HfSSe, neutral point defect Se_{Hf} (next to 2 S and 4 Se) in a sheet, 36-atom supercell, elemental reference states by HSE06 hybrid DFT (remark: doubtful: it includes the strain energy of another functional's geometry) → energy of formation 6.09 eV
trigonal Ca₂Pd in P31m, point defect Ag_{Pd} (site 2 of 2), 1 out of 9 by DFT (PBEsol) → electronic DOS in a window of about ±0.4 eV centered on the Fermi energy 0.501 states/eV per atom
trigonal Hg₂Zn₄SeTe₅ in P3m1, neutral point defect Va_{Te} (site 2 of 5), 48-atom supercell, elemental reference states by AM05 (remark: doubtful: it includes the strain energy of another functional's geometry) → energy of formation 1.66 eV
rhombohedral RbScS₂ in R3m by HSE06 hybrid DFT → a 3.838 Å, unit cell dimension c 22.95 Å, crystallographic density Dx 3.311 g/cm3, mean nearest-neighbour (NN) spacing 2.778 Å, mean nearest-neighbour (NN) distance of rubidium for a coordination number of 13 3.587 Å
RuAl2 in I4/mmm, Nb substituting for Al, 1 in 18 by MACE-MPA-0 (machine-learned potential) → substitution energy E_sub 1.30 eV
tetragonal Cs₂CuAuCl₂Br₄ in I4/mmm, neutral point defect Va_{Cs}, 30-atom supercell, elemental reference states by SCAN+rVV10 (remark: doubtful: it includes the strain energy of another functional's geometry) → energy of formation 5.18 eV
Zr3Hf3GeSi2 in P-62m by MS-B86bl → electronic DOS in a window of about ±0.4 eV centered on the Fermi energy 0.634 states/eV per atom
AgIn2AsSe2 in I-4m2 by PET-OMAD-S (machine-learned potential) → mean atomic volume 27.7 Å³/atom